Compound	Space group	System	Theory	Remark	Result
orthorhombic Rb2As3	Fmmm	Cu(i)⁰ defect, 30-atom cell	r²SCAN+D4	-	theoretical HOMO-LUMO gap 0.000 eV
CuH3NCl	I213	neutral N-on-Cl antisite, 48-atom cell	DD-r²SCANH	-	theoretical HOMO-LUMO gap 3.922 eV; net μ_spin per cell 2 μB; maximum atom-resolved spin moment 1.161 μB
orthorhombic Cs2Mn3Te4	Ibam	V(Te)⁰ defect, 36-atom cell	DFT (PBEsol)	not the ground state; doubtful: it relaxed to a cell whose proportions differ from the given one's by over 8%	theoretical HOMO-LUMO gap 0.000 eV
rhombohedral ScIn2CrO6	R3	Mg(Cr) defect, 1 in 4	DFT (PBEsol)	-	theoretical HOMO-LUMO gap 0.000 eV